Computed values

* Zr2Ni8AgGa (No. 160): TPSS density of states within about 0.4 eV of the Fermi level 0.761 states/eV per atom
* IrPtGeSi (No. 6), -0.5% biaxial strain in the (010) plane: PBE lattice constant a 5.541 Å, lattice constant b 3.656 Å, lattice constant c 6.142 Å, density 13.03 g/cm³, mean distance to the nearest neighbour 2.453 Å, shortest distance from Ge to its first shell of neighbours 2.474 Å
* chromium(III) oxide (Cr2O3) (No. 167): PBEsol lattice constant a 4.848 Å, lattice constant c 13.73 Å, density 5.418 g/cm³, mean distance to the nearest neighbour 1.939 Å, shortest distance from Cr to its first shell of neighbours 1.939 Å, longest distance from Cr to its first shell of neighbours 1.999 Å [experimental value: a = 4.961 Å (corundum, 298 K), density 5.21 g/cm³ (eskolaite, 298 K)]
* NiZnPb2 (No. 164): TPSS (remark: doubtful) mean Fermi velocity 8.972 10⁵ m/s